{"compound": "molybdenum", "space_group": "Im-3m, #229", "system": "suspended (111)-oriented film, 0.46 nm in thickness,, 5 monolayers", "method": "RPBE on rescaled r²SCAN geometries", "remark": "this method missed its lab check on elements' work functions", "WF [eV]": 3.70}
{"compound": "amorphous InGaZnO4 of low density (5.24 g/cm³)", "system": "O atom (neighbours Zn at 1.94 Å (which has 4 O), Ga at 1.95 Å (5 O), Zn at 2.04 Å (4 O), In at 2.17 Å (5 O)), defect-free, quenched sample 2, 1 eV broadening, energy scale calibrated to ZnO's measured peak", "method": "LAK with a full core hole on r²SCAN geometries", "remark": "not checked against measurements; a learned potential made the glass", "O K-edge absorption intensity at the top of peak 1 of 2 (as a cross section) [Mb]": 0.94, "maximum cross-section σ_max of O K-edge absorption peak 2 of 2 [Mb]": 0.98}
{"compound": "CH3CH(CH3)NH2 on Rh(111)", "method": "RPBE//rev-vdW-DF2", "remark": "the same calculation in rev-vdW-DF2 missed its lab check on binding energies", "ΔG of adsorption at 200 °C and a pressure of 10 Pa, harmonic adsorbate model [eV]": 0.82, "ΔG of adsorption at 300 °C and a pressure of 10 Pa, harmonic adsorbate model [eV]": 1.08, "ΔG of adsorption at 400 °C and a pressure of 10 Pa, harmonic adsorbate model [eV]": 1.33}
{"compound": "gas-phase reaction In(NMe2)3 + H2O → In(NMe2)2(OH) + HNMe2", "method": "CCSD(T)//PBE0-D3(BJ)", "remark": "not checked against measurements; the saddle lies below the separated products; the reactants first form a complex; the barrier from the reactants' complex may be much higher", "enthalpy of activation at 298 K (one step, relative to separated reactants) [kJ mol⁻¹]": -43.2}
{"compound": "the product complex of the gas-phase ligand exchange Nb(CH3)3Cl2 + AlCl3 → Nb(CH3)2Cl3 + Al(CH3)Cl2", "system": "singlet", "method": "ωB97X-D3(BJ)", "aluminum–carbon distance for the bond that the reaction forms [Å]": 1.93, "MBO(Al–C) for the bond formed during the reaction": 1.14}
{"compound": "amorphous In2O3", "system": "In atom (neighbours O at 2.05, 2.14, 2.15, 2.35 and 2.55 Å; H at 1.84 Å; nearest metal In at 3.18 Å; 1.84 Å from the defect) at interstitial H (charge -1; as H on metal; nearest metals In at 1.8 Å, In at 2.0 Å, In at 2.8 Å, In at 3.2 Å and In at 3.3 Å)", "method": "LAK ΔSCF on r²SCAN geometries", "remark": "not checked against measurements; a learned potential made the glass; usually not the lowest form at this charge; without the cell's charged background, about 0.2 eV higher per unit of positive charge", "XPS chemical shift ΔEb of the In 3d level relative to its mean in the defect-free film [eV]": -0.01}
{"compound": "gaseous InBr3(py)", "system": "name: tribromo(pyridine)indium", "method": "binary-encounter-Bethe (BEB) theory on Hartree-Fock orbitals with an ωB97M-V threshold", "remark": "not checked against measurements", "peak total electron-impact ionisation cross-section [Å²]": 26.6, "electron ionization (EI) cross-section peak energy [eV]": 70}
{"compound": "Mo atom dissolved interstitially in amorphous GeO2", "system": "q = 0, mean over supercells", "method": "r2SCAN", "remark": "a learned potential made the glass; an electronic state is unsure; a saddle is unconfirmed; charge or spin leaves the guest in some cells", "Bader charge on the molybdenum (Mo) atom at the migration transition state [e]": 1.97, "net spin moment at the transition state of migration [μB]": 1, "distance from Mo to its nearest atom at the transition state of migration [Å]": 1.69, "strain energy of the amorphous host at the migration saddle point [eV]": 14.07}
{"compound": "amorphous In-Ga-Zn-O (In:Ga:Zn = 1:1:4)", "system": "O atom (of a hydroxyl; neighbours Zn at 2.01 Å (which has 4 O), Zn at 2.09 Å (5 O), In at 2.21 Å (6 O); H at 0.974 Å; 0.97 Å from the defect) at interstitial H (charge +1; as a hydroxyl; nearest metals Zn at 2.3 Å, Zn at 2.5 Å, Zn at 2.5 Å, In at 2.6 Å and Ga at 2.7 Å)", "method": "LAK ΔSCF on r²SCAN geometries", "remark": "a learned potential made the glass; without the cell's charged background, about 0.2 eV higher per unit of positive charge", "XPS chemical shift ΔEb of the O 1s level relative to its mean in the defect-free film [eV]": 2.00}
{"compound": "AlH3(N(CH3)3) on the (0001) surface of cobalt", "method": "detailed balance with unit sticking on r²SCAN+rVV10//rev-vdW-DF2", "remark": "the same calculation in rev-vdW-DF2 missed its lab check on binding energies", "common logarithm of the desorption rate coefficient k_des in s⁻¹ at 200 °C": -14.7, "common logarithm of the desorption rate coefficient k_des in s⁻¹ at 300 °C": -9.1, "common logarithm of the desorption rate coefficient k_des in s⁻¹ at 400 °C": -5.3}
{"compound": "Al(CH3CH(CH2)CH3)3* + ScCl3* → Al(CH3CH(CH2)CH3)3Cl* + ScCl2* on the Al/Sc-terminated Al3Sc(111) surface", "method": "harmonic transition-state theory on r²SCAN+rVV10//rev-vdW-DF2", "remark": "the same calculation in rev-vdW-DF2 missed its lab check on barriers; only an estimate, as no saddle converged", "base-10 logarithm of the per-site forward rate constant in s⁻¹ at 200 °C and unit coverages": 0.1, "base-10 logarithm of the per-site forward rate constant in s⁻¹ at 300 °C and unit coverages": 2.2, "base-10 logarithm of the per-site forward rate constant in s⁻¹ at 400 °C and unit coverages": 3.6, "log10 of the reverse reaction rate per site in s⁻¹ at unit coverages and 300 °C": 12.2}
{"compound": "wurtzite gallium mononitride", "system": "vacancy–vacancy complex (V(Ga)–V(N)), charge 0, atom: Ga with 4 N at 1.86 to 2.00 Å, 3.1 Å from the defect", "method": "PBEsol ΔSCF on r²SCAN geometries", "remark": "such values missed their lab check, which had only other elements", "Ga 2p core-level binding energy shift from the defect-free crystal [eV]": -0.61}
{"compound": "gaseous Sc(NCO)3⁻", "system": "doublet, anion of: tris(isocyanato)scandium", "method": "ωB97X-D3(BJ)", "central atom–ligand distance d(Sc–N) [Å]": 2.103, "∠N–Sc–N [deg]": 120}
{"compound": "a shorted capacitor of polar (Pca21) ZrO2 (001) between V-ended VN(111) electrodes", "system": "8 cation planes thick, rock-salt VN strained to fit the film, abrupt single-domain model, polarization counted from cubic fluorite", "method": "r²SCAN+rVV10", "remark": "not checked against measurements; the electrode is strained by up to 5.0%", "out-of-plane zero-field polarization of the structure at the film center, relative to cubic fluorite [μC cm⁻²]": 57.8, "electric flux density D at mid-thickness of the film [μC cm⁻²]": 58.4, "εzz at the film center (relative to bulk at the same in-plane lattice) [%]": -0.3}
{"compound": "PO/NiSi2(111) (Si-terminated)", "method": "optB88-vdW//rev-vdW-DF2", "remark": "the same calculation in rev-vdW-DF2 missed its lab check", "formation energy w.r.t. H2O(g) + PH3(g) + H2(g) [eV]": -1.16}
{"compound": "gaseous RuO3⁻", "system": "doublet, anion of: ruthenium trioxide", "method": "ωB97X-D3(BJ)", "Hirshfeld charge on Ru [e]": 0.43, "min. signed Hirshfeld charge on one O atom [e]": -0.49, "most positive O net atomic charge by Hirshfeld partitioning [e]": -0.45, "net Hirshfeld spin population at the Ru site": 0.50, "lowest integrated spin density on a single O atom (Hirshfeld partitioning)": -0.12, "highest oxygen atomic spin population (Hirshfeld)": 0.32}